Crystal & Symmetry & Case & Functional & Remark & Axial hyperfine parameter b of ⁹¹Zr (defined by A∥ = a + 2b) [MHz] \\
\hline
ordered Hf$_{0.5}$Zr$_{0.5}$O$_2$ & Pc, No. 7 & Y$_\text{Zr}$-V$_\text{O}$ pair, polar orthorhombic phase, Hf and Zr in alternate (001) planes, charge 0, spin 1/2, on the O site with 1 Hf and 2 Zr at a mean 2.11 Å, about C1 symmetry, nucleus: Zr with 6 O at 2.01 to 2.25 Å, 3.59 Å from the atom with the most spin & DD-PBE0 on HSE06 geometries & the isotropic part lacks core polarization & -10.5 \\
baddeleyite (O$_2$Zr) & - & point defect Cr$_\text{Zr}$, charge 0, spin 1, about C1 symmetry, nucleus: Zr with 7 O at 2.06 to 2.28 Å, 3.27 Å from the atom with the most spin & HSE & hardly checked against measurements for such a metal; the isotropic part lacks core polarization & -0.55 \\